MgHf (space group P4/nmm) | r²SCAN | shear modulus of elasticity 39.8 GPa | elastic modulus 99.0 GPa | Poisson ratio (ν) 0.24 | theoretical density 7.49 g/cm³ | bulk modulus 64.3 GPa | A^U 3.6
Al₆Ga₅Ag (space group #12) | r²SCAN | shear modulus of elasticity 16.4 GPa | elastic modulus 46.0 GPa | Poisson ratio (ν) 0.40 | theoretical density 5.17 g/cm³ | bulk modulus 77.2 GPa | A^U 0.75
Sn₃Ru₄Ti (space group #139) | r²SCAN | shear modulus of elasticity 92.3 GPa | elastic modulus 241 GPa | Poisson ratio (ν) 0.31 | theoretical density 10.6 g/cm³ | bulk modulus 209 GPa | A^U 0.07
Ir₄LaBaGe₄ (space group #123) | r²SCAN | shear modulus of elasticity 65.1 GPa | elastic modulus 159 GPa | Poisson ratio (ν) 0.22 | theoretical density 11.1 g/cm³ | bulk modulus 83.0 GPa | A^U 1.1
BaCuPO₄F (space group #19) | r²SCAN | shear modulus of elasticity 38.4 GPa | elastic modulus 100 GPa | Poisson ratio (ν) 0.30 | theoretical density 5.02 g/cm³ | bulk modulus 83.8 GPa | A^U 0.29
C₁₀H₁₂F₂O₂S (space group #4) | r2SCAN+rVV10 | shear modulus of elasticity 4.6 GPa | elastic modulus 12.4 GPa | Poisson ratio (ν) 0.34 | theoretical density 1.56 g/cm³ | bulk modulus 12.4 GPa | A^U 5.3
GaInPd₂Ca (space group #129) | r²SCAN | shear modulus of elasticity 15.7 GPa | elastic modulus 44.4 GPa | Poisson ratio (ν) 0.41 | theoretical density 7.13 g/cm³ | bulk modulus 84.0 GPa | A^U 0.81
HfSnF6 (space group P2/c) | r2SCAN+rVV10 | shear modulus of elasticity 27.5 GPa | elastic modulus 69.9 GPa | Poisson ratio (ν) 0.27 | theoretical density 6.41 g/cm³ | bulk modulus 40.2 GPa | A^U 1.7
Sn₂CuSr (space group #63) | r²SCAN | shear modulus of elasticity 28.9 GPa | elastic modulus 73.7 GPa | Poisson ratio (ν) 0.28 | theoretical density 6.33 g/cm³ | bulk modulus 53.3 GPa | A^U 0.37
NiSr₃Ba (space group #107) | r2SCAN+rVV10 | shear modulus of elasticity 10.1 GPa | elastic modulus 24.6 GPa | Poisson ratio (ν) 0.22 | theoretical density 3.38 g/cm³ | bulk modulus 14.5 GPa | A^U 0.14
Y₃SiTe₂ (space group #71) | r2SCAN+rVV10 | shear modulus of elasticity 42.4 GPa | elastic modulus 105 GPa | Poisson ratio (ν) 0.24 | theoretical density 5.48 g/cm³ | bulk modulus 67.1 GPa | A^U 0.91
AlIr₄Y₂Si₃ (space group #115) | r²SCAN | shear modulus of elasticity 57.4 GPa | elastic modulus 156 GPa | Poisson ratio (ν) 0.36 | theoretical density 10.5 g/cm³ | bulk modulus 186 GPa | A^U 0.42